sinoite (Si2N2O), +1% uniaxial strain along [001]
functional: GW (G₀W₀@PBE)
calculated electronic band gap: 7.0 eV

trigonal ScGe2SbTe5 (space group P3m1, trigonal), +2.4% biaxial strain in the (0001) plane
functional: GW (G₀W₀@PBE)
calculated electronic band gap: 0.5 eV

Ni3Cu (space group P-6m2)
functional: BLYP
calculated electronic band gap: 0.0 eV

trigonal Sn5ZnO6 (space group P-3m1, trigonal)
functional: PBEsol
calculated electronic band gap: 0.0 eV

monoclinic Hf2Ni2GeSi3 (space group Pm, monoclinic), +2% uniaxial strain along [100]
functional: LDA
calculated electronic band gap: 0.0 eV

cubic AgAl5S8 (space group F-43m, cubic)
functional: optB88-vdW
calculated electronic band gap: 1.3 eV

Mo3SSe5, atomically thin sheet
functional: PBEsol
calculated electronic band gap: 0.6 eV

monoclinic Ge7Se6Te (space group C2/m, monoclinic), at 3 GPa
functional: PBEsol
calculated electronic band gap: 0.0 eV

monoclinic In3GaAl2Sb6 (space group Cm, monoclinic)
functional: PBEsol
remark: doubtful: the gap is so narrow that the bands may be crossed or inverted
calculated electronic band gap: 0.1 eV

monoclinic AlInGa4N6 (space group Cm, monoclinic)
functional: HSE06@PBE
calculated electronic band gap: 2.7 eV

monoclinic Sc2AlN3 (space group C2/m, monoclinic)
functional: PBEsol
calculated electronic band gap: 0.4 eV

cubic WSe3 (space group Pm-3m, cubic)
functional: HSE06
calculated electronic band gap: 0.0 eV

La2ScAlO6 (space group C2/m), +1.5% biaxial strain in the (100) plane
functional: HSE06
calculated electronic band gap: 5.3 eV

AlAs
functional: WC
calculated electronic band gap: 1.5 eV
measured: band gap = 2.16 eV (cubic, indirect)

tetragonal SrCaZr2O6 (space group P4/mmm, tetragonal)
functional: HSE06@PBE
calculated electronic band gap: 5.2 eV

tetragonal HgCl (space group I4/mmm, tetragonal), +2% biaxial strain in the (100) plane, other dimensions held
functional: rev-vdW-DF2
calculated electronic band gap: 2.2 eV
measured: unstrained HgCl (I4/mmm): band gap = 3.5 eV